Simulation summary

When a germanium atom occupying an indium lattice site in YScInN3 in Pmmn (1 in every 8 substituted) is calculated with SCAN+rVV10 (remark: doubtful: it includes the strain energy of another functional's geometry), the ΔE_sub is 1.71 eV. When a neutral titanium antisite on the palladium site in TiPtPd in Pnma (24 atoms per supercell, pure elements as reference) is calculated with PET-OMAD-S (machine-learned potential), the formation energy E_f is 0.51 eV.